Within HSE06 ΔSCF on r²SCAN+rVV10 geometries, an F atom (in C5H4F3O2, which has no bond to the surface; bonded to C; one of 3 alike) of reacted trifluoroacetylacetone (enol) (split into C5H4F3O2 (with no bond to the surface) and H (on N)) on β-Si₃N₄(0001) slab terminated by 6.0 NH₂ and 6.0 NH per square nanometer of surface (θ = 0.67 nm⁻²) (remark: its lab check passed, but had no case like this; other products may be lower) is found to have a core-level F 1s binding energy (from the vacuum level of the adsorbate-free surface, calibrated to one measured line) of 691.84 eV.
Within HSE06 ΔSCF on r²SCAN+rVV10 geometries, an F atom (bonded to C, and to Hf of the surface) of intact adsorbed CHF3 on amorphous HfO2 with 6.7 F per nm² (coverage 0.84 per nm²) (remark: its lab check passed, but had no case like this; one small patch, and a learned potential made the glass; the surface is metastable, as it has a lower form) is found to have a core-level F 1s binding energy (from the vacuum level of the adsorbate-free surface, calibrated to one measured line) of 694.28 eV.